Crystal & Method & Remark & Calculated Eg of the dielectric [eV] \\
\hline
amorphous Be0.7Mg0.3O0.73N0.18/InAs & dielectric-dependent PBE0 & a learned potential made the glass; this method failed its lab check & 5.828 \\
amorphous Ga0.6Sr0.4O1.3/4H-SiC & dielectric-dependent PBE0 & a learned potential made the glass & 5.011 \\
amorphous Hf0.9In0.1O1.95/Si & dielectric-dependent PBE0 & a learned potential made the glass; this method failed its lab check & 5.701 \\
amorphous Al0.9Ca0.1O1.45/4H-SiC & dielectric-dependent PBE0 & a learned potential made the glass & 7.079 \\
amorphous Al0.8Zr0.2O1.6 on GaN & dielectric-dependent PBE0 & a learned potential made the glass & 6.919 \\
amorphous Mg0.6Hf0.4O1.4/Si3Ge & dielectric-dependent PBE0 & a learned potential made the glass; this method failed its lab check & 6.215 \\
amorphous Nb0.8Y0.2O2.3 on Ga2AsSb & dielectric-dependent PBE0 & a learned potential made the glass; this method failed its lab check & 5.303 \\
amorphous Ge0.8B0.2O1.9/GaN & dielectric-dependent PBE0 & a learned potential made the glass & 7.329 \\
amorphous Ta0.9Al0.1O2.06N0.23/GaN & dielectric-dependent PBE0 & a learned potential made the glass & 4.963 \\
amorphous Si0.8P0.2O2.1/4H-SiC & dielectric-dependent PBE0 & a learned potential made the glass & 9.228 \\
amorphous Lu0.7Zr0.3O1.65 on 4H-SiC & dielectric-dependent PBE0 & a learned potential made the glass & 5.822 \\
amorphous MgO on InAlAs2 & dielectric-dependent PBE0 & a learned potential made the glass; this method failed its lab check & 5.660 \\
amorphous Ba0.6Hf0.4O1.4 on GaN & dielectric-dependent PBE0 & a learned potential made the glass & 5.235 \\
amorphous Sr0.7Hf0.3O1.3/GaN & dielectric-dependent PBE0 & a learned potential made the glass & 5.323 \\
amorphous Si0.6B0.4O0.72N0.72/GaN & dielectric-dependent PBE0 & a learned potential made the glass & 6.739 \\
amorphous Ta0.7Al0.3O1.89N0.21/4H-SiC & dielectric-dependent PBE0 & a learned potential made the glass & 5.265 \\